First-principles data

Ga3InAs4 at +1.2% strain | VASP (mBJ) | band-to-band radiative recombination coefficient B: 0.580 10⁻¹⁰ cm³/s | log₁₀ C$_{eeh}$ (direct): -30.38 cm⁶/s | energy offset of the lowest satellite valley (X or L): 0.477 eV
In4As3Sb at −1% strain | VASP (mBJ) | band-to-band radiative recombination coefficient B: 0.107 10⁻¹⁰ cm³/s | log10 of the direct hole Auger coefficient C$_{p}$: -26.11 cm⁶/s | energy offset of the lowest satellite valley (X or L): 0.830 eV
Ga$_{3}$InSb$_{4}$ (strain: −2%) | golden rule on k·p from HSE with spin-orbit coupling, exact exchange interpolated by composition | band-to-band radiative recombination coefficient B: 1.21 10⁻¹⁰ cm³/s
GaSb at +1.4% strain | golden rule on k·p from HSE with spin-orbit coupling, exact exchange interpolated by composition | band-to-band radiative recombination coefficient B: 2.32 10⁻¹⁰ cm³/s
AlIn$_{3}$Sb$_{4}$ (strain: −2%) | VASP (mBJ) | band-to-band radiative recombination coefficient B: 1.03 10⁻¹⁰ cm³/s | log₁₀ C$_{eeh}$ (direct): -29.33 cm⁶/s | log10 of the direct hole Auger coefficient C$_{p}$: -29.09 cm⁶/s | energy offset of the lowest satellite valley (X or L): 0.209 eV